Simulation summary

Q: What does ωB97X-D3(BJ) give for gaseous MnCl(CO)5⁻ (doublet, anion of: pentacarbonylchloromanganese)?
A: The largest carbon–manganese–chlorine bond angle is 180 °.

Q: What does ωB97X-D3(BJ) give for gaseous MnCl(CO)4⁺ (sextet, cation of: tetracarbonylchloromanganese)?
A: The largest carbon–manganese–chlorine bond angle is 116 °.